1. Al6WNb (010) surface (C2/m, #12), 5.8 Å thin film: r2SCAN meta-GGA average nearest-neighbor distance 2.642 Å, distance between the top and bottom atomic planes of the slab 3.888 Å, minimum nearest-neighbour distance 2.564 Å
2. ordered Tl2S0.5Se0.5 (010) surface (C2/m, #12), 6.5 Å thin film: r2SCAN meta-GGA average nearest-neighbor distance 2.867 Å, distance between the top and bottom atomic planes of the slab 4.266 Å, minimum nearest-neighbour distance 2.784 Å
3. Na2K3RbAs2 (11-20) surface (P3m1, #156), 10.6 Å thin film: HSE06 hybrid DFT average nearest-neighbor distance 3.155 Å, distance between the top and bottom atomic planes of the slab 9.145 Å, minimum nearest-neighbour distance 2.827 Å
4. Cu3Au2 (101) surface (I4/mmm, #139), 9.0 Å thin film: r2SCAN meta-GGA average nearest-neighbor distance 2.547 Å, distance between the top and bottom atomic planes of the slab 8.370 Å, minimum nearest-neighbour distance 2.452 Å
5. Mo3Ta (100) surface (C2/m, #12), 4.7 Å thin film: r2SCAN meta-GGA average nearest-neighbor distance 2.550 Å, distance between the top and bottom atomic planes of the slab 3.177 Å, minimum nearest-neighbour distance 2.470 Å
6. Ni2Co, film with its surfaces parallel to the (001) planes, ~12 Å thick ({111} of the parent cubic lattice), outermost Ni replaced by Pt: GGA-PBEsol average nearest-neighbor distance 2.433 Å, height difference Δz between the highest and lowest atoms 10.39 Å, substituent–host NN distance in the slab 2.447 Å
7. Al3CoTi4 (010) surface (Cm, #8), 6.0 Å thin film: r2SCAN meta-GGA average nearest-neighbor distance 2.461 Å, minimum nearest-neighbour distance 2.215 Å
8. TlRbS (110) surface (C2/m, #12), 12.6 Å thin film: GGA-PBEsol average nearest-neighbor distance 2.880 Å, distance between the top and bottom atomic planes of the slab 11.76 Å, minimum nearest-neighbour distance 2.655 Å
9. Ga2MgSiAs4 (100) surface (I-42m, #121), 8.7 Å thin film: r2SCAN meta-GGA average nearest-neighbor distance 2.424 Å, distance between the top and bottom atomic planes of the slab 8.514 Å, minimum nearest-neighbour distance 2.356 Å
10. Cu2YSi2, film with its surfaces parallel to the (100) planes, about 8 Å thick, with silver in place of the outermost copper: GGA-PBEsol average nearest-neighbor distance 2.467 Å, height difference Δz between the highest and lowest atoms 6.211 Å, substituent–host NN distance in the slab 2.407 Å
11. ScAsS (100) surface (P4/nmm, #129), 10.9 Å thin film: r2SCAN meta-GGA average nearest-neighbor distance 2.523 Å, distance between the top and bottom atomic planes of the slab 9.694 Å, minimum nearest-neighbour distance 2.447 Å
12. Pd2Ni (I4/mmm), (001) surface, 21.8 Å film: GGA-PBEsol average nearest-neighbor distance 2.563 Å, distance between the top and bottom atomic planes of the slab 19.70 Å, minimum nearest-neighbour distance 2.547 Å
13. RbLiSnCl6 (P312), (11-20) surface, 9.7 Å film: HSE06 hybrid DFT average nearest-neighbor distance 2.451 Å, distance between the top and bottom atomic planes of the slab 9.918 Å, minimum nearest-neighbour distance 2.163 Å
14. IrMgGe (100) surface (P4/nmm, #129), 6.1 Å thin film: r2SCAN meta-GGA average nearest-neighbor distance 2.544 Å, distance between the top and bottom atomic planes of the slab 4.625 Å, minimum nearest-neighbour distance 2.415 Å
15. AlZnCuPd (110) surface (P4mm, #99), 10.7 Å thin film: r2SCAN meta-GGA average nearest-neighbor distance 2.529 Å, distance between the top and bottom atomic planes of the slab 8.685 Å, minimum nearest-neighbour distance 2.497 Å
16. InK3Br4 (100) surface (I4/mmm, #139), 16.3 Å thin film: HSE06 hybrid DFT average nearest-neighbor distance 3.283 Å, distance between the top and bottom atomic planes of the slab 13.36 Å, minimum nearest-neighbour distance 3.165 Å
17. ordered W0.5Mo0.5, film with its surfaces parallel to the (100) planes, about 8 Å thick, with niobium in place of the outermost molybdenum: GGA-PBEsol average nearest-neighbor distance 2.655 Å, height difference Δz between the highest and lowest atoms 6.334 Å, substituent–host NN distance in the slab 2.670 Å
18. AuNiTi2 (110) surface (P4mm, #99), 4.5 Å thin film: r2SCAN meta-GGA average nearest-neighbor distance 2.434 Å, distance between the top and bottom atomic planes of the slab 2.378 Å, minimum nearest-neighbour distance 2.263 Å
19. spinel MnO2 (001) surface, 6.0 Å thin film: HSE06 hybrid DFT (remark: not the ground state) average nearest-neighbor distance 1.823 Å, distance between the top and bottom atomic planes of the slab 4.191 Å, minimum nearest-neighbour distance 1.788 Å
20. CuNi (001) surface (C2/m, #12), 15.4 Å thin film: GGA-PBEsol average nearest-neighbor distance 2.418 Å, distance between the top and bottom atomic planes of the slab 14.69 Å, minimum nearest-neighbour distance 2.374 Å
21. Cu4Pt5W (101) surface (P4/mmm, #123), 10.9 Å thin film: r2SCAN meta-GGA average nearest-neighbor distance 2.538 Å, distance between the top and bottom atomic planes of the slab 10.81 Å, minimum nearest-neighbour distance 2.386 Å
22. MnPt2Cu6 (C2/m), (100) surface, 5.3 Å film: GGA-PBEsol (remark: not the ground state) average nearest-neighbor distance 2.508 Å, distance between the top and bottom atomic planes of the slab 4.497 Å, minimum nearest-neighbour distance 2.485 Å
23. Nb2Te3 (010) surface (C2/m, #12), 5.5 Å thin film: GGA-PBEsol average nearest-neighbor distance 2.716 Å, distance between the top and bottom atomic planes of the slab 4.133 Å, minimum nearest-neighbour distance 2.623 Å
24. Ag2PtY (100) surface (I4/mmm, #139), 8.0 Å thin film: r2SCAN meta-GGA average nearest-neighbor distance 2.811 Å, distance between the top and bottom atomic planes of the slab 6.225 Å, minimum nearest-neighbour distance 2.766 Å
25. In3MgSr (100) surface (I-4m2, #119), 7.0 Å thin film: r2SCAN meta-GGA average nearest-neighbor distance 3.035 Å, distance between the top and bottom atomic planes of the slab 5.306 Å, minimum nearest-neighbour distance 2.873 Å
26. PdMn2Hf3 (110) surface (P4/mmm, #123), 6.7 Å thin film: r2SCAN meta-GGA average nearest-neighbor distance 2.717 Å, distance between the top and bottom atomic planes of the slab 4.818 Å, minimum nearest-neighbour distance 2.655 Å
27. CaY3Zr2N6 (C2/m), (100) surface, 21.3 Å film: r2SCAN meta-GGA average nearest-neighbor distance 2.295 Å, distance between the top and bottom atomic planes of the slab 19.11 Å, minimum nearest-neighbour distance 2.057 Å
28. Pt8Mo (110) surface (I4/mmm, #139), 11.8 Å thin film: r2SCAN meta-GGA average nearest-neighbor distance 2.685 Å, distance between the top and bottom atomic planes of the slab 9.775 Å, minimum nearest-neighbour distance 2.641 Å
29. Pt2ZrHfLa2 (001) surface (Ibam, #72), 7.0 Å thin film: r2SCAN meta-GGA average nearest-neighbor distance 2.724 Å, distance between the top and bottom atomic planes of the slab 5.258 Å, minimum nearest-neighbour distance 2.572 Å
30. Rh7V3, film with its surfaces parallel to the (100) planes, ~13 Å thick ({110} of the parent cubic lattice), outermost Rh replaced by Au: GGA-PBEsol average nearest-neighbor distance 2.523 Å, height difference Δz between the highest and lowest atoms 12.18 Å, substituent–host NN distance in the slab 2.660 Å
31. TlLi2AsI6 (11-20) surface (R-3, #148), 10.8 Å thin film: HSE06 hybrid DFT average nearest-neighbor distance 2.849 Å, distance between the top and bottom atomic planes of the slab 10.19 Å, minimum nearest-neighbour distance 2.627 Å
32. Ta3WMo2, (100) film, about 9 Å thick (on the ordered crystal's own axes), with Ru for the outermost Mo: GGA-PBEsol average nearest-neighbor distance 2.681 Å, height difference Δz between the highest and lowest atoms 6.933 Å, substituent–host NN distance in the slab 2.595 Å